hexagonal Si₃N₄(112̄0) grown on ZnGeAs₂(101) by r2SCAN+rVV10 → work of separation 1.67 J/m², shortest distance across 1.89 Å, interface dipole 2.47 eV
Rb₂CaH₄(001) grown on Sr₂Sn(001) by r2SCAN+rVV10 → work of separation 0.435 J/m², shortest distance across 2.49 Å, interface dipole -1.24 eV
Re(101̄0) grown on InGaP₂(001) [zincblende (100)] by r2SCAN+rVV10 (remark: this method failed a lab check: work of separation) → work of separation 2.98 J/m²
MoO₃(100) grown on MgO(100) by r2SCAN+rVV10 → work of separation 0.363 J/m², shortest distance across 2.38 Å, interface dipole 1.68 eV
ZnTe(110) grown on LiC(011) by r2SCAN+rVV10 → work of separation 0.313 J/m², shortest distance across 2.01 Å, interface dipole 1.34 eV
In(101)/scheelite-type CaWO₄(001) by r2SCAN+rVV10 (remark: this method failed a lab check: a work of adhesion's change between two substrates) → work of separation 0.330 J/m², work of adhesion (at most twice the metal's surface energy) 0.328 J/m², contact angle 111 degrees
K₂SO₄(001) grown on TaON(111̄) by r2SCAN+rVV10 → work of separation 0.616 J/m², shortest distance across 2.18 Å, interface dipole -2.41 eV
KAuO₂(011) grown on hexagonal MoTe₂(0001) by r2SCAN+rVV10 → work of separation 0.365 J/m², shortest distance across 3.36 Å, interface dipole -0.218 eV
P63/mmc TlInS2(0001) on P63/mmc WSe2(0001) by r2SCAN+rVV10 → work of separation 0.207 J/m², shortest distance across 3.55 Å, interface dipole 0.0138 eV
Pnma GeS(100) on F-43m BeTe(110) by r2SCAN+rVV10 → work of separation 0.247 J/m², shortest distance across 3.45 Å, interface dipole 0.160 eV
Au(100) grown on Ti₃AlC(100), fit 2 by r2SCAN+rVV10 → work of separation 3.93 J/m², shortest distance across 2.72 Å, contact potential 1.47 eV
Ima2 Ca2Al2O5(010) on R-3c Al2O3(01-12) by r2SCAN+rVV10 → work of separation 1.97 J/m², shortest distance across 1.77 Å, interface dipole -0.789 eV